First-principles data

Q: What does DFT (r2SCAN) give for ordered Cu3Sn0.5Si0.5 in Pmm2?
A: The plasma frequency is 6.70 eV, the rms Fermi velocity is 9.70 ×10⁵ m/s, the resistivity times mean free path is 10.9 ×10⁻¹⁶ Ω m², the lowest plasma frequency is 6.20 eV, the highest plasma frequency is 7.56 eV and the resistivity times mean free path along best axis is 8.97 ×10⁻¹⁶ Ω m².

Q: What does DFT (r2SCAN) give for HfTi2Zn3 in P-3m1?
A: The plasma frequency is 2.04 eV, the rms Fermi velocity is 3.33 ×10⁵ m/s, the resistivity times mean free path is 40.8 ×10⁻¹⁶ Ω m², the lowest plasma frequency is 2.03 eV, the highest plasma frequency is 2.06 eV and the resistivity times mean free path along best axis is 40.7 ×10⁻¹⁶ Ω m².

Q: What does DFT (r2SCAN) give for ScTaAl4 in F-43m?
A: The plasma frequency is 1.05 eV, the rms Fermi velocity is 2.99 ×10⁵ m/s and the resistivity times mean free path is 178 ×10⁻¹⁶ Ω m².

Q: What does DFT (r2SCAN) give for ordered Hf0.75Ti0.25 in Pmm2?
A: The plasma frequency is 3.86 eV, the rms Fermi velocity is 4.23 ×10⁵ m/s, the resistivity times mean free path is 14.4 ×10⁻¹⁶ Ω m², the lowest plasma frequency is 3.82 eV, the highest plasma frequency is 3.91 eV and the resistivity times mean free path along best axis is 13.4 ×10⁻¹⁶ Ω m².